Q: What does r2SCAN give for cubic CaCo4As12 (Im-3)?
A: The mean Bader effective charge Q_B of Ca is 1.43 e, the mean Bader effective charge Q_B of Co is 0.13 e and the mean Bader effective charge Q_B of As is -0.16 e.

Q: What does r2SCAN give for Pt3AuB (C2/m)?
A: The unscreened plasma frequency is 5.69 eV, the RMS Fermi velocity is 7.66 ×10⁵ m/s, the λ × ρ_0 is 12.4 ×10⁻¹⁶ Ω m², the min. plasma freq. is 5.08 eV, the largest intraband plasma frequency is 6.22 eV and the ρλ product along the best axis is 10.5 ×10⁻¹⁶ Ω m².